Calculated properties

orthorhombic VTiZrO (Immm); PBEsol+DMFT; largest lasting moment of a d shell in the paramagnet 0.406 μB; largest instantaneous moment of a d shell 1.937 μB; mass enhancement of the quasiparticles 1.310
trigonal ordered In<sub>0.5</sub>Al<sub>0.5</sub>N (P3m1), [0001] axis strained uniaxially by +1%; vdW-DF-cx; calculated band gap 1.00 eV [experimental value: In0.5Al0.5N (alloy, wurtzite, P63mc): optical gap 2.56 eV (film, sputtered on sapphire, degenerate n-type 10^20-10^21 cm-3, Burstein-Moss shifted)]
hexagonal SnZrScC (P-6m2); PBEsol; resistivity at 300 K 18.2 μΩ cm
YPdGa6 (P4/mmm); SevenNet-l3i5 (machine-learned potential); volume 19.1 Å³ per atom
AlGa3S4Te2 (Cm); PBEsol; static dielectric constant 9.3
ScZrRuPt (F-43m), +2% biaxial strain in the (001) plane; PBEsol; volume 17.1 Å³ per atom
tetragonal PbCa<sub>4</sub>Te<sub>5</sub> (I4/mmm), at 1 GPa; PBEsol (remark: doubtful); mean electronic relative permittivity 10.25; long-wavelength refractive index (mean over directions) 3.201
tetragonal ordered AlP<sub>0.75</sub>As<sub>0.25</sub> (I-42m), [001] axis strained uniaxially by +1.2%; GFN1-xTB (tight binding); volume 21.5 Å³ per atom
orthorhombic PbSn<sub>3</sub>Si<sub>2</sub> (Imm2), +3.6% equibiaxial strain in (100), other strain components zero; HSE06; density of states within about 0.2 eV of the Fermi level 0.076 states/eV per atom; energy relative to the unstrained cell 27.52 meV/atom; mean in-plane stress, positive in tension 3.635 GPa
orthorhombic ordered Hf<sub>3</sub>Te<sub>0.5</sub>Se<sub>1.5</sub> (Amm2), +1% (001) biaxial strain; r2SCAN+D3(BJ); lowest optical phonon at the zone centre (negative if imaginary) 67.18 cm⁻¹
cubic ordered Cs<sub>0.5</sub>Rb<sub>0.5</sub>VN<sub>2</sub> (F-43m); HSE06; lattice constant a 8.236 Å; density 4.473 g/cm³; mean distance to the nearest neighbour 2.191 Å; shortest distance from Cs to its first shell of neighbours 3.415 Å; longest distance from Cs to its first shell of neighbours 3.566 Å
cubic Ni<sub>3</sub>MgB (Pm-3m); r²SCAN; density of states within about 0.2 eV of the Fermi level 0.735 states/eV per atom; Drude plasma energy (mean over directions) 4.010 eV; resistivity times mean free path, ρλ (mean over directions) 9.235 10⁻¹⁶ Ω m²
OsSi4P4 (P1); PBE0+SOC; calculated smallest direct gap 3.204 eV
BaY2O4 (Cmcm), on the lattice of BaLa2O4; HSE12s (remark: without LO-TO splitting); highest zone-center phonon frequency 497 cm⁻¹
Cs3RbAu2P2 (Pm); r²SCAN; volume 34.3 Å³ per atom
rhombohedral ordered AlAs<sub>0.75</sub>Sb<sub>0.25</sub> (R3m); PBEsol; hole mass (harmonic mean over directions) 0.252 m_e; shear modulus (Hill average) 36.05 GPa; Young's modulus (Hill average) 91.51 GPa; elastic constant C11 120.3 GPa; elastic constant C12 41.35 GPa